Simulation summary

[r²SCAN with semicore states] amorphous oxide of Ga and Zn in the atomic ratio 5:1, Ga atom (bonded to 4 O at 1.82 to 1.84 Å), defect-free, melt-quenched sample 5 (remark: such values missed their lab check; a learned potential made the glass; the sign means little, as η is near 1): quadrupole interaction constant C_Q of the ⁷¹Ga nucleus = 8.8 MHz
[LAK on r²SCAN geometries] amorphous Ga2O3, Ga atom (bonded to 4 O; 3.24 Å from the defect) at an O vacancy holding one H (charge -1; as H on metal; the missing O was bonded to 3 Ga; nearest metals Ga at 1.9 Å, Ga at 1.9 Å, Ga at 2.0 Å, Ga at 2.6 Å and Ga at 3.2 Å) (remark: such values missed their lab check; a learned potential made the glass; metals trap two of the electrons): quadrupole interaction constant C_Q of the ⁷¹Ga nucleus = 6.8 MHz
[r2SCAN] amorphous oxide of In and Ga in the atomic ratio 1:5, Ga atom (bonded to 4 O and 1 H; to 4 O without the defect; 1.63 Å from the defect) at an O vacancy holding one H (charge -1; as H on metal; the missing O was bonded to 3 Ga; nearest metals Ga at 1.6 Å, Ga at 1.8 Å, Ga at 2.5 Å, Ga at 3.4 Å and Ga at 3.6 Å) (remark: such values missed their lab check; a learned potential made the glass; metals trap two of the electrons, and in HSE06 such forms are almost never as stable as charge +1): quadrupole interaction constant C_Q of the ⁷¹Ga nucleus = 12.2 MHz, electric field gradient asymmetry parameter = 0.35
[r2SCAN] amorphous oxide of In and Ga in the atomic ratio 1:2, Ga atom (bonded to 4 O; 3.83 Å from the defect) at an O vacancy (charge 0; the missing O was bonded to 3 In and 1 Ga; nearest metals In at 1.7 Å, Ga at 2.1 Å, In at 2.3 Å, In at 2.4 Å and Ga at 3.0 Å) (remark: such values missed their lab check; a learned potential made the glass): quadrupole interaction constant C_Q of the ⁷¹Ga nucleus = -21.1 MHz, electric field gradient asymmetry parameter = 0.47
[LAK on r²SCAN geometries] amorphous oxide of Ga and Zn in the atomic ratio 1:1, Ga atom (bonded to 4 O at 1.84 to 1.90 Å), defect-free, melt-quenched sample 6 (remark: such values missed their lab check; a learned potential made the glass): quadrupole interaction constant C_Q of the ⁷¹Ga nucleus = -14.7 MHz
[LAK on r²SCAN geometries] amorphous In-Ga-Zn oxide (In:Ga:Zn = 3:2:1), Ga atom (bonded to 4 O at 1.83 to 1.92 Å), defect-free, quenched sample 5 (remark: such values missed their lab check; a learned potential made the glass): quadrupole interaction constant C_Q of the ⁷¹Ga nucleus = 16.5 MHz
[LAK on r²SCAN geometries] amorphous In-Ga-Zn oxide (In:Ga:Zn = 1:4:1), Ga atom (bonded to 4 O at 1.83 to 1.90 Å), defect-free, quenched sample 8 (remark: such values missed their lab check; a learned potential made the glass): quadrupole interaction constant C_Q of the ⁷¹Ga nucleus = 12.0 MHz
[r2SCAN] amorphous oxide of Ga and Zn in the atomic ratio 2:1, Ga atom (bonded to 4 O; 3.40 Å from the defect) at an O vacancy holding one H (charge +1; as H on metal; the missing O was bonded to 2 Ga and 1 Zn; nearest metals Zn at 1.7 Å, Ga at 1.8 Å, Ga at 3.1 Å, Ga at 3.3 Å and Ga at 3.3 Å) (remark: such values missed their lab check; a learned potential made the glass; the sign means little, as η is near 1): quadrupole interaction constant C_Q of the ⁷¹Ga nucleus = 16.0 MHz, electric field gradient asymmetry parameter = 0.91